First-principles data

Compound  Symmetry  Functional  Result
Li2Ni(PO4)F  Pnma  HSE06  size of the largest magnetic moment inside any nickel atomic sphere 1.74 μ_B
CaAu2SiTe4  I222  r2SCAN+rVV10 shifted to the HSE06 gap  static refractive index n(0) 2.99; electronic contribution to the dielectric constant 8.96; 589 nm refractive index 3.56; birefringence in the long-wavelength limit 0.413; birefringence at a wavelength of 589 nm 0.718; threshold energy for direct absorption of 1 per micrometer 1.97 eV